Simulation summary

r²SCAN gives CsSiF5 (space group #44) a mean atomic volume of 22 Å³ per atom.
r²SCAN gives Li3Tb2HoSe6 (space group C2/m) a mean atomic volume of 23 Å³ per atom.
r2SCAN+rVV10 predicts that C19H13ClO (space group #7) has a mean atomic volume of 10 Å³ per atom.
r2SCAN+rVV10 predicts that C14H26Cu2N4O10 (space group P-1) has a mean atomic volume of 9 Å³ per atom.